At the ωB97X-D3(BJ) level, TS(WBr5 + Si2H6 → W(SiH3)Br4 + SiH3Br, gas-phase silylation) (doublet pathway) shows a length of the W-Br bond being cleaved of 2.50 Å, a MBO of the breaking W–Br bond of 0.88, a breaking Si–Si bond length of 2.86 Å, a breaking-bond Si-Si bond order (Mayer) of 0.22, a W-Si distance (forming bond) of 2.64 Å and a MBO of the forming W–Si bond of 0.71.
At the ωB97X-D3(BJ) level, the post-reactive complex for WBr5 + SiH4 → W(SiH3)Br4 + HBr (silylation, gas phase) (S = 1/2) shows a d(W–Br) for the bond broken by the reaction of 3.91 Å, a MBO of the W–Br bond that breaks in the reaction of 0.06, a d(H–Si) for the bond broken by the reaction of 3.03 Å, a MBO of the H–Si bond that breaks in the reaction of 0.00, a W-Si internuclear distance for the bond formed in going from reactants to products of 2.39 Å and a Mayer bond order of the new W–Si bond made by the reaction of 1.05.
At the ωB97X-D3(BJ) level, gaseous WBr4⁻ (quartet, anion of: tungsten tetrabromide) shows a W–Br distance (center to ligand) of 2.474 Å, a minimum Br-W-Br angle of 92 degrees and a largest bromine–tungsten–bromine bond angle of 119 degrees.
According to ωB97X-D3(BJ), gaseous WBr⁺ (quintet, cation of: tungsten monobromide) has a d(W–Br) of 2.295 Å.
At the ωB97X-D3(BJ) level, TS(WBr5 + SiH4 → W(SiH3)Br4 + HBr, gas-phase silylation) (doublet pathway) (remark: a structure keeps a stray imaginary mode) shows a length of the W-Br bond being cleaved of 3.03 Å, a MBO of the breaking W–Br bond of 0.34, a length of the H-Si bond being cleaved of 2.07 Å, a MBO of the breaking H–Si bond of 0.08, a W-Si distance (forming bond) of 2.62 Å and a MBO of the forming W–Si bond of 0.86.